First-principles data

Q: What does DFT (PBEsol) give for thallium monotelluride (space group No. 140) (remark: doubtful)?
A: The average DOS within approximately ±0.4 eV of the Fermi level is 0.266 states/eV per atom.

Q: What does DFT (PBE) give for the iron cobalt nickel silicide Fe$_3$Co$_4$Ni$_2$Si$_3$ (space group No. 164) (remark: doubtful: the average over energy may be far from the value at the Fermi level itself, and can even change the other way)?
A: The average DOS within approximately ±0.4 eV of the Fermi level is 0.879 states/eV per atom.

Q: What does DFT (PBE) give for nickel (space group No. 225) (without spin polarization) (remark: doubtful)?
A: The average DOS within approximately ±0.4 eV of the Fermi level is 2.115 states/eV per atom.

Q: What does DFT-LDA give for WReS$_2$Se$_2$ (space group No. 6)?
A: The average DOS within approximately ±0.4 eV of the Fermi level is 0.395 states/eV per atom.

Q: What does DFT (PBEsol) give for Co2Ni3Si10 (space group I4/mmm)?
A: The average DOS within approximately ±0.4 eV of the Fermi level is 0.181 states/eV per atom.

Task: estimate the PBE+D3(BJ) result for La$_3$Sn$_4$ intermetallic (space group No. 63) (uniaxial strain ε = -2.25% along [010]).
Answer: average DOS within approximately ±0.4 eV of the Fermi level 0.506 states/eV per atom

Q: What does DFT (PBEsol) give for Ti$_3$B$_2$Si (space group No. 194)?
A: The average DOS within approximately ±0.4 eV of the Fermi level is 0.562 states/eV per atom.

Q: What does vdW-DF2 give for Fe$_5$Pt$_2$Ni$_4$Ag intermetallic (space group No. 25) (shear strain of +0.75% between the [010] and [001] directions)?
A: The average DOS within approximately ±0.4 eV of the Fermi level is 0.775 states/eV per atom, the spin polarization P close to the Fermi level is -54.10 % and the highest spin moment of any atom is 2.849 μ_B.

Task: estimate the r2SCAN meta-GGA result for FePd$_2$Pt intermetallic (space group No. 69) (AFM, alternating (100) planes).
Answer: average DOS within approximately ±0.4 eV of the Fermi level 0.715 states/eV per atom and highest spin moment of any atom 3.540 μ_B

Task: estimate the DFT (PBEsol) result for the lithium cobalt manganese nitride Li$_6$CoMnN$_4$ (space group No. 23) (biaxially strained by +1.5% in the (001) plane, cell otherwise fixed) (remark: doubtful).
Answer: average DOS within approximately ±0.4 eV of the Fermi level 0.410 states/eV per atom, strain energy 3.569 meV per atom and mean in-plane stress σ$_∥$ (positive = tensile) 4.723 GPa

Q: What does DFT (PBE) give for the manganese iron boride MnFe$_7$B$_4$ (space group No. 35) (+2.4% biaxial strain parallel to (001))?
A: The average DOS within approximately ±0.4 eV of the Fermi level is 0.869 states/eV per atom, the spin polarization P close to the Fermi level is -5.67 % and the highest spin moment of any atom is 1.895 μ_B.

Task: estimate the r2SCAN+D3(BJ) result for WMo$_3$STe$_7$ (space group No. 6) (shear strain of +6.75% between the [010] and [001] directions).
Answer: average DOS within approximately ±0.4 eV of the Fermi level 0.285 states/eV per atom, strain energy 7.280 meV per atom and shear stress τ 1.147 GPa

Q: What does DFT (PBE) give for the hafnium zirconium nitride HfZrN$_2$ (space group No. 12) (C2/m ordering, 58% unlike pairs)?
A: The average DOS within approximately ±0.4 eV of the Fermi level is 0.320 states/eV per atom and the energy measured from that of the C2/m ordering with an unlike-pair fraction of 50% is -0.488 meV per atom.

Task: estimate the DFT (PBE) result for K4CrPtF12 (space group R-3m) (+0.5% biaxial strain in the (0001) plane) (remark: doubtful).
Answer: average DOS within approximately ±0.4 eV of the Fermi level 0.218 states/eV per atom and spin polarization P close to the Fermi level 97.59 %

Q: What does DFT-LDA give for Mo3ReS4Se4 (space group P3m1)?
A: The average DOS within approximately ±0.4 eV of the Fermi level is 0.258 states/eV per atom.

Task: estimate the r2SCAN meta-GGA result for Ti$_2$CN (space group No. 65) (shear strain of +2.4% between the [001] and [100] directions).
Answer: average DOS within approximately ±0.4 eV of the Fermi level 0.307 states/eV per atom, strain energy 3.606 meV per atom and shear stress τ 4.947 GPa

Task: estimate the DFT-LDA result for Mo$_4$S$_2$Se$_3$Te$_3$ (space group No. 6).
Answer: average DOS within approximately ±0.4 eV of the Fermi level 0.374 states/eV per atom

Q: What does revPBE give for the titanium niobium silicide TiNbSi$_4$ (space group No. 51) (-3% biaxial strain parallel to (001))?
A: The average DOS within approximately ±0.4 eV of the Fermi level is 0.355 states/eV per atom.

Task: estimate the optB88-vdW result for Mo$_2$Ta$_2$S$_7$Se (space group No. 156).
Answer: average DOS within approximately ±0.4 eV of the Fermi level 0.338 states/eV per atom

Task: estimate the DFT (PBEsol) result for TiVMo2N4 (space group P-6m2) (+2.25% shear strain between [11-20] and [0001]).
Answer: average DOS within approximately ±0.4 eV of the Fermi level 0.377 states/eV per atom, strain energy 3.089 meV per atom and shear stress τ 4.725 GPa

Q: What does optB88-vdW give for the niobium tungsten selenide NbW$_3$Se$_8$ (space group No. 25) (uniaxial strain ε = -3% along [100])?
A: The average DOS within approximately ±0.4 eV of the Fermi level is 0.272 states/eV per atom.

Task: estimate the SCAN result for the magnesium cobalt phosphide Mg$_5$Co$_9$P$_7$ (space group No. 174) (uniaxial strain ε = +1% along [0001]).
Answer: average DOS within approximately ±0.4 eV of the Fermi level 0.608 states/eV per atom

Task: estimate the DFT (PBE) result for niobium hemicarbide (space group No. 227) (remark: doubtful: the average over energy may be far from the value at the Fermi level itself, and can even change the other way).
Answer: average DOS within approximately ±0.4 eV of the Fermi level 0.745 states/eV per atom

Q: What does r2SCAN meta-GGA give for the protactinium antimonide Pa$_3$Sb$_4$ (space group No. 220) (uniaxial strain ε = -0.5% along [110])?
A: The average DOS within approximately ±0.4 eV of the Fermi level is 2.215 states/eV per atom, the strain energy is 0.215 meV per atom and the uniaxial stress (+ tensile, − compressive) is -0.571 GPa.

Task: estimate the rev-vdW-DF2 result for the hafnium cobalt germanide Hf$_4$Co$_7$Ge$_6$ (space group No. 229).
Answer: average DOS within approximately ±0.4 eV of the Fermi level 0.482 states/eV per atom

Q: What does rev-vdW-DF2 give for Zr$_2$S$_3$Te (space group No. 31) (biaxially strained by -3% in the (010) plane, cell otherwise fixed)?
A: The average DOS within approximately ±0.4 eV of the Fermi level is 0.417 states/eV per atom, the strain energy is 22.38 meV per atom and the mean in-plane stress σ$_∥$ (positive = tensile) is -4.928 GPa.

Task: estimate the DFT (PBE) result for titanium aluminium carbide 312 MAX phase (+3% axial strain along [0001] at fixed cross-section).
Answer: average DOS within approximately ±0.4 eV of the Fermi level 0.352 states/eV per atom, strain energy 8.993 meV per atom and uniaxial stress (+ tensile, − compressive) 8.098 GPa

Q: What does PBE+D3(BJ) give for the tin molybdenum selenide SnMoSe$_4$ (space group No. 164) (pressurized to 1 GPa)?
A: The average DOS within approximately ±0.4 eV of the Fermi level is 0.284 states/eV per atom.

Q: What does DFT (PBEsol) give for the magnesium iron telluride MgFeTe$_2$ (space group No. 156) (remark: doubtful)?
A: The average DOS within approximately ±0.4 eV of the Fermi level is 0.954 states/eV per atom and the spin polarization P close to the Fermi level is -70.41 %.

Task: estimate the r2SCAN+D3(BJ) result for NbW$_3$S$_2$Se$_6$ (space group No. 156) (+3.6% biaxial strain parallel to (0001)).
Answer: average DOS within approximately ±0.4 eV of the Fermi level 0.217 states/eV per atom, strain energy 38.28 meV per atom and mean in-plane stress σ$_∥$ (positive = tensile) 7.977 GPa

Q: What does SCAN give for the hafnium titanium selenide HfTi$_4$Se$_{10}$ (space group No. 164) (uniaxial strain ε = +1.5% along [1-100])?
A: The average DOS within approximately ±0.4 eV of the Fermi level is 0.218 states/eV per atom.

Q: What does PBE+D3(BJ) give for NbMoSe2S2 (space group P3m1) (P3m1 order with 20% unlike pairs)?
A: The average DOS within approximately ±0.4 eV of the Fermi level is 0.403 states/eV per atom and the energy measured from that of the P3m1 ordering with an unlike-pair fraction of 40% is -7.594 meV per atom.